r2SCAN predicts that substitutional Te on the Si site (site 4 of 5) in 15R-SiC (1 in 35) has an a-axis length of 3.102 Å, a lattice constant c of 37.79 Å, an average nearest-neighbor distance at the 4-coordinate dopant site of 2.152 Å and a relative change in volume per atom of 1.566 %.